At the r2SCAN level, Ba2Pt2In (Immm) shows a 5p orbital population per Ba atom (occupied states) of 6.0, an occupied Ba 5p band center relative to the Fermi level of -13.81 eV, a 5d orbital population per Pt atom (occupied states) of 9.3, an occupied Pt 5d band center relative to the Fermi level of -2.87 eV, a 5s orbital population per In atom (occupied states) of 1.5 and an occupied In 5s band center relative to the Fermi level of -5.57 eV.

At the r2SCAN level, RuPd$_7$Pt$_4$ (P$\bar{3}$m1, #164) shows a 4d orbital population per Ru atom (occupied states) of 7.1, an occupied Ru 4d band center relative to the Fermi level of -2.84 eV, a 4d orbital population per Pd atom (occupied states) of 9.2, an occupied Pd 4d band center relative to the Fermi level of -2.76 eV, a 5d orbital population per Pt atom (occupied states) of 8.9 and an occupied Pt 5d band center relative to the Fermi level of -3.26 eV.

According to r²SCAN+rVV10, kingite (Al$_3$(PO$_4$)$_2$F$_3$·7H$_2$O) has a 2p orbital population per O atom (occupied states) of 5.1, a centroid of the occupied O 2p PDOS (E$_{VBM}$ = 0) of -3.33 eV, a 2p orbital population per F atom (occupied states) of 5.7 and a centroid of the occupied F 2p PDOS (E$_{VBM}$ = 0) of -3.73 eV.

At the r²SCAN+rVV10 level, Sb$_3$As (R$\bar{3}$m, #166) shows a 4p orbital population per As atom (occupied states) of 3.4 and an occupied As 4p band center relative to the Fermi level of -3.45 eV.